DFT results

a-Al2O3 with an areal fluorine density of 7.2×10¹⁴ cm⁻², ligand transfer F* + SiHCl(CH3)2 → Cl* + SiHF(CH3)2, which hands Cl to a top Al atom (originally bonded to 2 O and 2 F), 1.11 nm² surface cell / rev-vdW-DF2//r²SCAN+rVV10 (remark: not checked against measurements; one patch of a glass that a learned potential made; the surface is metastable, as it has a lower form) / energy of the most strongly bound state found (relative to the separated reactants): -1.12 eV / reaction energy (from the most strongly bound state found to the separated products): 1.01 eV
HfF4(100), ligand transfer F* + AlCl(CH3)2 → Cl* + AlF(CH3)2, which hands Cl to a top Hf atom (originally bonded to 6 F), 1.52 nm² cell / RPBE//r²SCAN+rVV10 (remark: not checked against measurements) / energy of the most strongly bound state found (relative to the separated reactants): -0.33 eV / reaction energy (from the most strongly bound state found to the separated products): 0.48 eV
LaF3 (0001) surface, ligand transfer F* + HBr → Br* + HF, which hands Br to a top La atom (originally bonded to 9 F), 1.33 nm² surface cell / rev-vdW-DF2//r²SCAN+rVV10 (remark: not checked against measurements) / energy of the most strongly bound state found (relative to the separated reactants): -0.91 eV / reaction energy (from the most strongly bound state found to the separated products): 0.76 eV
InF3 (01-12) surface, ligand transfer F* + BBr3 → Br* + BFBr2, which hands Br to a top In atom (originally bonded to 6 F), 1.17 nm² surface cell / HSE06-D3(BJ)//r²SCAN+rVV10 (remark: not checked against measurements) / energy of the most strongly bound state found (relative to the separated reactants): -2.77 eV / reaction energy (from the most strongly bound state found to the separated products): 1.50 eV
ScF3(100), fivefold site, ligand transfer F* + SiCl3(CH3) → Cl* + SiFCl2(CH3), which hands Cl to a top Sc atom (originally bonded to 5 F), 1.62 nm² surface cell / RPBE//r²SCAN+rVV10 (remark: not checked against measurements) / energy of the most strongly bound state found (relative to the separated reactants): -0.20 eV / reaction energy (from the most strongly bound state found to the separated products): 0.07 eV
fluorinated β-Ga2O3(010), θ(F) = 11.6 nm⁻², ligand transfer F* + AlCl(CH3)2 → Cl* + AlF(CH3)2, which hands Cl to a top Ga atom (originally bonded to 3 F and 2 O), 1.37 nm² surface cell / RPBE//r²SCAN+rVV10 (remark: not checked against measurements; the surface is metastable, as it has a lower form) / energy of the most strongly bound state found (relative to the separated reactants): -1.46 eV
α-AlF3(01-12) at its fivefold-coordinated site, ligand transfer F* + SiBr4 → Br* + SiFBr3, which hands Br to a top Al atom (originally bonded to 5 F), 1.92 nm² surface cell / r²SCAN+rVV10 (remark: not checked against measurements) / energy of the most strongly bound state found (relative to the separated reactants): -1.25 eV
GaF3 in amorphous form, ligand transfer F* + Sn(acac)2 → acac* + SnF(acac), which hands acac to a top Ga atom (originally bonded to 5 F), 1.39 nm² surface cell / ωB97M-V//r²SCAN+rVV10 (remark: not checked against measurements; one site of one small amorphous model) / energy of the most strongly bound state found (relative to the separated reactants): -3.18 eV / reaction energy (from the most strongly bound state found to the separated products): 2.02 eV